First-principles data

With r²SCAN, we obtain for Al1 Hf3 N1 in Cmcm a ρ of 11.52 g/cm³, a formation energy with respect to competing phases of -35 meV per atom, an energy of cohesion of 6.55 eV/atom and a D(EF) of 0.46 per eV per atom. When Al1 Hf3 N1 (phase not stated) is measured, the density is 11.2 g/cm³ (ceramic).
With r²SCAN, we obtain for Be7 Ni1 in Fm3̄m a ρ of 3.08 g/cm³, a formation energy with respect to competing phases of 81 meV per atom, an energy of cohesion of 4.01 eV/atom and a D(EF) of 0.20 per eV per atom.
With r²SCAN+rVV10, we obtain for alpha-NaFeO2-type KBiS₂ a ρ of 4.83 g/cm³, a formation energy with respect to competing phases of -74 meV per atom and an energy of cohesion of 3.36 eV/atom.
Calculations on TlPS4 in I-4 with r²SCAN+rVV10 yield a ρ of 4.08 g/cm³, a formation energy with respect to competing phases of 77 meV per atom and an energy of cohesion of 3.31 eV/atom.
Calculations on In2 Mg6 N1 in P4/mmm with r²SCAN yield a ρ of 3.79 g/cm³, a formation energy with respect to competing phases of 37 meV per atom, an energy of cohesion of 2.52 eV/atom and a D(EF) of 0.29 per eV per atom.
With r²SCAN, we obtain for Cu1 N1 O1 Ti1 in R3m a ρ of 5.17 g/cm³, a formation energy with respect to competing phases of 148 meV per atom and an energy of cohesion of 5.65 eV/atom.
With r²SCAN, we obtain for ScHfN2 in I41/amd a ρ of 9.14 g/cm³, a formation energy with respect to competing phases of -7 meV per atom, an energy of cohesion of 7.11 eV/atom and a D(EF) of 0.22 per eV per atom.
With r²SCAN, we obtain for FeSi-type OsSi in P213 a ρ of 13.46 g/cm³, a formation energy with respect to competing phases of -2 meV per atom and an energy of cohesion of 6.77 eV/atom. Experimentally, it has a density of 13.71 g/cm³ (FeSi type).
Calculations on Pt1 Sb2 Sn1 in P1̄ with r²SCAN+rVV10 yield a ρ of 8.96 g/cm³, an energy of cohesion of 4.19 eV/atom and a D(EF) of 0.04 per eV per atom.
With r²SCAN, we obtain for Sn1 Te1 in P2₁3 a ρ of 5.94 g/cm³, a formation energy with respect to competing phases of 29 meV per atom and an energy of cohesion of 3.00 eV/atom. As measured, Sn1 Te1 (Fm-3m) has a cohesive energy of 568 kJ/mol (heats of formation). As measured, Sn1 Te1 (cubic, Fm-3m) has a density of 6.445 g/cm³ (298 K).
With r²SCAN, we obtain for Mg3Ge2 in R-3c a ρ of 3.55 g/cm³, a formation energy with respect to competing phases of 110 meV per atom, an energy of cohesion of 2.78 eV/atom and a D(EF) of 0.11 per eV per atom.
With r²SCAN, we obtain for Lu2 O12 W3 in Pm a ρ of 4.61 g/cm³.
With r²SCAN, we obtain for In4 Se5 Zn1 in P3̄m1 a ρ of 5.18 g/cm³, a formation energy with respect to competing phases of 26 meV per atom and an energy of cohesion of 3.06 eV/atom.
Calculations on B1 Ni4 Si1 in P6̄ with r²SCAN yield a ρ of 7.81 g/cm³, a formation energy with respect to competing phases of 33 meV per atom, an energy of cohesion of 5.30 eV/atom and a D(EF) of 0.49 per eV per atom.
Calculations on Ag1 Cs1 in Fm3̄m with r²SCAN+rVV10 yield a ρ of 3.87 g/cm³, a formation energy with respect to competing phases of 238 meV per atom and an energy of cohesion of 1.74 eV/atom.
With r²SCAN, we obtain for CsNbO3 in P-421c a ρ of 4.14 g/cm³, a formation energy with respect to competing phases of 116 meV per atom and an energy of cohesion of 5.74 eV/atom.